Calculated properties

ωB97X-D3(BJ) gives the reactant complex (RC) for the ligand-exchange reaction TaH3Cl2 + BH3 → TaH4Cl + BH2Cl in the gas phase (singlet state) a B-Cl bond distance (bond that forms during the reaction) of 3.48 angstrom and a bond order (Mayer) of the B–Cl bond formed on going from reactants to products of 0.00.